Simulation summary

r2SCAN+rVV10 predicts that a (001)-oriented surface of BaScN3 (space group Cmme) has an E_surf of 0.54 J/m².